DFT results

At the r2SCAN+rVV10 level, the reaction N-H* + As(NMe2)3 → N-As(NMe2)2* + HNMe2 (first ligand exchange) on (0001) surface of β-Si$_3$N$_4$ covered with NH$_2$ (6.0 nm⁻²) and NH (6.0 nm⁻²) (1.50 nm² cell) shows a zero-point vibrational energy (ZPVE) correction to the barrier from the adsorbed state of -0.05 eV, a zero-point energy correction to the transition-state energy relative to the separated reactants of -0.05 eV, a ZPE contribution to the adsorption energy of the intact reactant of 0.00 eV and a reaction zero-point energy change ΔZPE (infinitely separated reactants to infinitely separated products) of -0.01 eV.
At the r2SCAN+rVV10 level, the etch step *ZnF + *O + HF(g) + HF(g) → *ZnF-F + *O-H + HF(g), where F is shared with Zn and Zn (HF splitting its H-F bond over ZnF and O, with a second HF as the proton's relay) on fluorinated wurtzite ZnO(10$\bar{1}$0) at an F density of 11.9 per square nanometre (at a site with one Zn that starts bonded to O at 1.88, O at 1.93, O at 1.99 and F at 2.05 Å, 1.34 nm² cell) (remark: the saddle covers only a later part of the step; the saddle may be that of another motion; the surface is metastable, as it has a lower form) shows a zero-point correction to the activation barrier (from the start of the path) of -0.01 eV and a ZPE correction to the transition-state energy relative to the separated reactants of 0.18 eV.
According to r2SCAN+rVV10, the ligand transfer F* + Al(CH3)2(OCH3) → OCH3* + AlF(CH3)2, which hands OCH3 to a top La atom (originally bonded to 9 F) on LaF3(0001) (1.33 nm² cell) (remark: other bonds change too) has a zero-point energy contribution to the activation energy from the adsorbed state of -0.01 eV, a zero-point energy correction to the transition-state energy, relative to the separated reactants of 0.05 eV and a zero-point correction to ΔE$_r$, non-interacting reactants to non-interacting products of -0.01 eV.
At the r2SCAN+rVV10 level, the etch step (*Ge)GeHF2 + HF(g) → *GeH + GeHF3(g) (HF breaking the last Ge-Ge back bond) on slab of Ge(111) whose top-layer atoms are each capped with one H (1.25 nm² cell) shows a zero-point contribution to the activation barrier measured from the adsorbed reactant of -0.15 eV, a ZPE correction to the transition-state energy relative to the separated reactants of -0.08 eV, a change in zero-point energy upon adsorption, before reaction of 0.07 eV and a ZPVE term in ΔE$_r$ (sep. reactants → sep. products) of 0.00 eV.